Formula  Space group  System  Method  Remark  Result
pristine Mo(110)  -  full inhibitor layer of C6H6 (bound by C6H6 → C6H5* + ½ H2), lateral cell area 1.54 nm², 2.6 molecules per square nanometre  r2SCAN+rVV10  -  work function 3.43 eV
bare TiN(100)  -  full inhibitor layer of methoxytrimethylsilane (bound by SiMe3(OMe) → SiC4H11O* + ½ H2), 1.78 nm² cell, 2.2 molecules per nm²  r2SCAN+rVV10  its electronic state is in doubt; this layer may not form  work function 2.77 eV
NH on Ru(10-15)  -  cell cross-section 1.35 nm^2  rev-vdW-DF2  -  work function at a coverage of 8.9 per nm² 3.42 eV; layer-averaged Bader charge of the adsorbates at a surface density of 8.9 nm⁻² -0.65 e; work function at a coverage of 11.8 per nm² 3.09 eV; layer-averaged Bader charge of the adsorbates at a surface density of 11.8 nm⁻² -0.65 e; work function at a coverage of 14.8 per nm² 3.02 eV; layer-averaged Bader charge of the adsorbates at a surface density of 14.8 nm⁻² -0.62 e
CoSi2  Fm-3m, cubic  free-standing 1.04 nm diameter [100] nanowire, modeled as a periodic Co12Si24 cell of 36 atoms  PBEsol on rescaled r2SCAN geometries  this method missed its lab check on elements' work functions  work function 4.59 eV
initially bare Cu(100), after adsorbing 11.8 O per nm²  -  1.01 nm² cell  r2SCAN+rVV10  a rebuilt layer, which a real surface needn't reach; this method missed its lab check on level shifts  work function 5.10 eV; shift in work function (ΔΦ) caused by the surface modification 0.50 eV
W  Im-3m, cubic  free-standing 0.47 nm diameter [111] nanowire, 3 atoms per unit cell  r²SCAN  this method missed its lab check on elements' work functions; magnetic here, unlike the bulk, perhaps spuriously  work function 4.29 eV
Cu3Al  Pmmn, orthorhombic  free-standing 0.21 nm thick (100) film, 1 layer of atoms, indexed with lattice parameter b greater than a  RPBE on rescaled r2SCAN geometries  this method missed its lab check on elements' work functions  work function 4.15 eV
initially bare Pd(110), after adsorbing 7.0 Cl per nm²  -  0.86 nm² cell  r2SCAN+rVV10  its electronic state is in doubt; r2SCAN+rVV10's magnetism here may be an artefact; this method missed its lab check on level shifts  work function 6.05 eV; shift in work function (ΔΦ) caused by the surface modification 1.30 eV
pristine Ir(100) surface  -  1.18 nm^2 surface supercell  rev-vdW-DF2//r2SCAN+rVV10  -  work function 5.80 eV
Cl-covered Al(110) at a coverage of 17.8 Cl atoms/nm², starting from the clean surface  -  0.90 nm^2 surface supercell  rev-vdW-DF2//r2SCAN+rVV10  a rebuilt layer, which a real surface needn't reach; r2SCAN+rVV10 missed its lab check on level shifts  work function 5.96 eV; shift in work function (ΔΦ) caused by the surface modification 1.70 eV
an adlayer of Me-amd on Al/Sc-terminated Al3Sc(111)  -  2.03 nm² cell, Me-amd: N,N'-dimethylacetamidinate  rev-vdW-DF2  -  work function at a coverage of 3.4 per nm² 2.31 eV; layer-averaged Bader charge of the adsorbates at a surface density of 3.4 nm⁻² -1.13 e; work function at a coverage of 3.9 per nm² 2.09 eV; layer-averaged Bader charge of the adsorbates at a surface density of 3.9 nm⁻² -0.94 e
CoAl  Pm-3m  free-standing 0.8 nm thick (110) film, 4 atomic layers  RPBE on rescaled PBEsol geometries  this method missed its lab check on elements' work functions  work function 4.72 eV
adsorbed layer of P atoms on Si-terminated Mo3Si(110)  -  cell cross-section 1.35 nm^2  rev-vdW-DF2  -  work function at a coverage of 0.7 per nm² 4.84 eV; layer-averaged Bader charge of the adsorbates at a surface density of 0.7 nm⁻² -0.66 e; work function at a coverage of 3.0 per nm² 5.17 eV; layer-averaged Bader charge of the adsorbates at a surface density of 3.0 nm⁻² -0.62 e; work function at a coverage of 5.9 per nm² 5.10 eV; layer-averaged Bader charge of the adsorbates at a surface density of 5.9 nm⁻² -0.61 e
an adlayer of N(CH3)2 on Al-terminated Al3Ti(110)  -  1.4 nm² cell  rev-vdW-DF2  -  work function at a coverage of 2.9 per nm² 3.23 eV; layer-averaged Bader charge of the adsorbates at a surface density of 2.9 nm⁻² -0.96 e; work function at a coverage of 3.6 per nm² 3.06 eV; layer-averaged Bader charge of the adsorbates at a surface density of 3.6 nm⁻² -0.95 e; work function at a coverage of 4.3 per nm² 2.92 eV; layer-averaged Bader charge of the adsorbates at a surface density of 4.3 nm⁻² -0.95 e
an adlayer of CO on Si-terminated MnP-type RhSi(011) (axes b < a < c)  -  1.58 nm² cell  rev-vdW-DF2  at best metastable in rev-vdW-DF2  work function at a coverage of 12.6 per nm² 5.11 eV; layer-averaged Bader charge of the adsorbates at a surface density of 12.6 nm⁻² -0.28 e
an adlayer of atomic Br on Si-terminated TiSi(210) (axes b < c < a)  -  0.97 nm² cell  rev-vdW-DF2  -  work function at a coverage of 9.2 per nm² 5.34 eV; layer-averaged Bader charge of the adsorbates at a surface density of 9.2 nm⁻² -0.50 e; work function at a coverage of 10.3 per nm² 5.51 eV; layer-averaged Bader charge of the adsorbates at a surface density of 10.3 nm⁻² -0.49 e
Ti on Al(100) in pseudomorphic registry  -  2 ML  r2SCAN+rVV10  -  work function 4.06 eV; shortest bond from the contact layer to a substrate Al atom 2.88 angstrom; abs(m_s) per atom in the topmost layer, Hirshfeld partitioning 1.28 Bohr magnetons; top-layer d-band center, ε_d − E_F 1.23 eV
pseudomorphic Os on TiN(111), with a full layer of O in the places of the next N  -  2 monolayers  r2SCAN+rVV10  an idealized termination  work function 4.99 eV; shortest bond from the contact layer to a substrate O atom 2.09 angstrom; average Bader charge of the first-layer atoms 0.31 e; abs(m_s) per atom in the topmost layer, Hirshfeld partitioning 0.00 Bohr magnetons; top-layer d-band center, ε_d − E_F -1.67 eV
Rh  Fm-3m  free-standing 0.76 nm thick (100) film, 4 atomic layers, with 6.9 F atoms/nm² adsorbed in an ordered layer on the top face  r²SCAN  this method missed its lab check on elements' work functions; magnetic here, unlike the bulk, perhaps spuriously  mean work function φ (upper and lower surfaces) 5.80 eV
surface-bound CH3CH(CH2)CH3 on the mixed Al/Rh-terminated (110) plane of RhAl  -  cell cross-section 1.01 nm^2  rev-vdW-DF2  -  work function at a coverage of 1.0 per nm² 4.66 eV; layer-averaged Bader charge of the adsorbates at a surface density of 1.0 nm⁻² -0.20 e; work function at a coverage of 3.0 per nm² 4.27 eV; layer-averaged Bader charge of the adsorbates at a surface density of 3.0 nm⁻² -0.23 e; work function at a coverage of 4.0 per nm² 4.26 eV; layer-averaged Bader charge of the adsorbates at a surface density of 4.0 nm⁻² -0.22 e
surface-bound NH on the mixed Si/Ti-terminated (0001) plane of Ti5Si3  -  cell cross-section 1.44 nm^2  rev-vdW-DF2  the program warned about an electronic state  work function at a coverage of 0.7 per nm² 4.32 eV; work function at a coverage of 2.8 per nm² 3.69 eV
PF3 adlayer on Si-terminated NiSi2(111)  -  cell cross-section 1.15 nm^2  rev-vdW-DF2  -  work function at a coverage of 1.7 per nm² 4.33 eV; layer-averaged Bader charge of the adsorbates at a surface density of 1.7 nm⁻² -0.14 e; work function at a coverage of 2.6 per nm² 4.23 eV; layer-averaged Bader charge of the adsorbates at a surface density of 2.6 nm⁻² -0.15 e
Pt-adsorbed PtSi(011) (Si termination, axis order b < a < c)  -  cell cross-section 1.58 nm^2  rev-vdW-DF2  the surface itself rearranges; at best metastable in rev-vdW-DF2; lies above a mixture of thinner and denser layers in rev-vdW-DF2; may be far too high, as forms that rebuild the surface were set aside  work function at a coverage of 13.3 per nm² 5.35 eV; layer-averaged Bader charge of the adsorbates at a surface density of 13.3 nm⁻² -0.49 e; work function at a coverage of 15.2 per nm² 5.16 eV; layer-averaged Bader charge of the adsorbates at a surface density of 15.2 nm⁻² -0.47 e; work function at a coverage of 15.8 per nm² 5.18 eV; layer-averaged Bader charge of the adsorbates at a surface density of 15.8 nm⁻² -0.45 e
one titanium atom on an unsupported 1H-NbS2 monolayer with a pair of sulfur vacancies stacked directly above one another in the two faces  -  adsorption configuration, supercell of 46 atoms excluding the adatom  rev-vdW-DF2  -  φ on the metal-atom side 5.51 eV
coherently strained W film on bare ZrN(100)  -  3 ML  r2SCAN+rVV10  -  work function 4.12 eV; shortest bond from the contact layer to a substrate N atom 2.12 angstrom; average Bader charge of the first-layer atoms -0.02 e; abs(m_s) per atom in the topmost layer, Hirshfeld partitioning 0.67 Bohr magnetons; top-layer d-band center, ε_d − E_F 0.04 eV
O adatom layer on the NiSi (010) facet with mixed nickel/silicon termination (axis convention b < a < c)  -  cell cross-section 1.16 nm^2  rev-vdW-DF2  the surface itself rearranges; at best metastable in rev-vdW-DF2; may be far too high, as forms that rebuild the surface were set aside  work function at a coverage of 17.3 per nm² 6.16 eV; layer-averaged Bader charge of the adsorbates at a surface density of 17.3 nm⁻² -1.48 e
RuAl  Pm-3m, cubic  free-standing 1.9 nm thick (110) film, thickness: 9 atomic layers, adsorbate: F (ordered, top side only), coverage: 7.9 atoms/nm²  RPBE on rescaled r2SCAN geometries  this method missed its lab check on elements' work functions  mean work function φ (upper and lower surfaces) 4.77 eV
CH3O adlayer on Al-terminated Al3Ta(110)  -  cell cross-section 1.4 nm^2  rev-vdW-DF2  the surface itself rearranges; lies above a mixture of thinner and denser layers in rev-vdW-DF2  work function at a coverage of 12.2 per nm² 2.45 eV; layer-averaged Bader charge of the adsorbates at a surface density of 12.2 nm⁻² -0.90 e
(112) facet of tetragonal MoSi2, Si-terminated, with adsorbed CH  -  cell cross-section 1.24 nm^2  rev-vdW-DF2  the surface itself rearranges; at best metastable in rev-vdW-DF2  work function at a coverage of 11.3 per nm² 3.74 eV; layer-averaged Bader charge of the adsorbates at a surface density of 11.3 nm⁻² -1.79 e
an adlayer of C6H6 on Si-terminated C54-TiSi2(111)  -  1.82 nm² cell  rev-vdW-DF2  at best metastable in rev-vdW-DF2; a forced packing, past saturation; lies above a mixture of thinner and denser layers in rev-vdW-DF2  work function at a coverage of 3.9 per nm² 3.69 eV; layer-averaged Bader charge of the adsorbates at a surface density of 3.9 nm⁻² -1.05 e
coherently strained V film on bare ZrN(100)  -  3 ML  r2SCAN+rVV10  -  work function 3.72 eV; shortest bond from the contact layer to a substrate N atom 2.01 angstrom; average Bader charge of the first-layer atoms 0.18 e; abs(m_s) per atom in the topmost layer, Hirshfeld partitioning 2.17 Bohr magnetons; top-layer d-band center, ε_d − E_F 0.87 eV
MoP  P-6m2, hexagonal  free-standing 2.39 nm thick (0001) film, 15 atomic planes thick, molybdenum outermost on each side  RPBE on rescaled r2SCAN geometries  this method missed its lab check on elements' work functions  work function 3.92 eV